Calculated properties

[PET-OMat-S (machine-learned potential)] Ga5PdSc [P4/mmm]: volume = 17.8 Å3/atom